First-principles data

We ran PBEsol on Co$_3$OsGa (Cm, monoclinic) (remark: doubtful) and found that its excess enthalpy over a mechanical mixture of I4/m Os$_4$Ga and I4/m Co$_4$Ga is 7.954 meV atom⁻¹.